[rev-vdW-DF2] the reaction SiCH3* → CH3* + Si* on Co/Si-terminated CoSi(100) precovered with 7.7 O per nm², 1.17 nm² cell (remark: this method missed its lab check on clean surfaces' barriers; the layer has a lower arrangement that the search missed; the surface itself rearranges; counts from the reactant's rearranged layer): energy of the transition state less that on the clean surface, both relative to the gas = 0.23 eV
[rev-vdW-DF2] SiH2I2(a) → SiH2I(a) + I(a) on Si-terminated t-MoSi2(112) predosed to a coverage of 12.1 O atoms/nm², 1.24 nm² cell (remark: this method missed its lab check on clean surfaces' barriers; the layer has a lower arrangement that the search missed; the barrier may be too high, as the path starts above the reactants' lowest state; the surface itself rearranges; the layer rearranges into a higher form than its reference, and a lower one may exist; may include a further rebuilding of the surface; it binds differently on the clean surface): energy of the transition state less that on the clean surface, both relative to the gas = 3.27 eV
[RPBE//rev-vdW-DF2] dissociation of adsorbed MoOCl4 into adsorbed MoOCl3 and Cl on NH-precovered Mo(110) (10.7 NH per nm²), 1.12 nm² cell (remark: the layer rearranges into a higher form than its reference, and a lower one may exist; the clean surface's value is doubtful): energy of the transition state less that on the clean surface, both relative to the gas = 3.13 eV
[rev-vdW-DF2] reaction RhCp(CO)2* + O* → Rh(cyclo[CCHCHCHCH])(CO)2* + OH* on Rh(111) precovered with 10.2 O per nm², 1.57 nm² cell (remark: this method missed its lab check on clean surfaces' barriers; the clean surface's cell may differ in width; it binds differently on the clean surface): energy of the transition state less that on the clean surface, both relative to the gas = 2.66 eV
[optB88-vdW//rev-vdW-DF2] reaction Ir(acac)(CO)2* → Ir(CH3C(O)CC(CH3)O)(CO)2* + H* on Ir(111) precovered with 5.0 O per nm², 1.61 nm² cell, acac: acetylacetonate (remark: the same calculation in rev-vdW-DF2 missed its lab check on clean surfaces' barriers; the clean surface's cell may differ in width): energy of the transition state less that on the clean surface, both relative to the gas = 0.78 eV
[optB88-vdW//rev-vdW-DF2] bond scission in Si2H6* yielding SiH3SiH2* + H* on TiSi2(111) (Strukturbericht C54, Si-terminated, 8.8 preadsorbed Si* per nm²), 1.36 nm² cell (remark: the same calculation in rev-vdW-DF2 missed its lab check on clean surfaces' barriers; it binds differently on the clean surface): energy of the transition state less that on the clean surface, both relative to the gas = 0.93 eV
[optB88-vdW//rev-vdW-DF2] reaction (Cp)* → cyclo[CCHCHCHCH]* + H* on Si-terminated CoSi2(111) precovered with 2.0 Co(Cp) per nm², 1.49 nm² cell (remark: the same calculation in rev-vdW-DF2 missed its lab check on clean surfaces' barriers; the clean surface's cell may differ in width): energy of the transition state less that on the clean surface, both relative to the gas = -0.11 eV
[optB88-vdW//rev-vdW-DF2] reaction HCl* → Cl* + H* on Al-terminated θ-CuAl2(001) precovered with 9.6 Cl per nm², 1.46 nm² cell (remark: the same calculation in rev-vdW-DF2 missed its lab check on clean surfaces' barriers; the layer has a lower arrangement that the search missed; the surface itself rearranges; may include a further rebuilding of the surface; the clean surface's value is doubtful): energy of the transition state less that on the clean surface, both relative to the gas = 0.31 eV